Simulation summary

crystal & space group & method & total EPC strength \\
\hline
La$_3$OZr & Pm-3m & linear response in r2SCAN & 0.70 \\
As$_3$Pr$_4$Se & Cmmm & linear response in r2SCAN & 0.21 \\
Al$_3$Ti$_2$Zn$_3$ & Pmmm & linear response in r2SCAN & 0.17 \\
Ag$_5$BaLa$_4$ & P4/mmm & linear response in r2SCAN & 0.65 \\
Hf$_3$N$_2$Zr & Pm & linear response in r2SCAN & 0.44 \\
As$_2$Pa & P4/nmm & linear response in r2SCAN & 0.31 \\
Dy2InGe2 & P4/mbm & linear response in r2SCAN & 0.61 \\
As$_2$CaZr & R-3m & linear response in PBEsol & 0.19 \\
InNi$_2$Sc$_2$ & P4/mbm & linear response in r2SCAN & 0.28 \\
BaGe$_3$Ir & I4mm & linear response in r2SCAN & 0.39 \\
Nd3Rh3Si & C2/m & linear response in PBEsol & 0.48 \\
Zr2Ni6Cu & C2/m & linear response in r2SCAN & 0.23 \\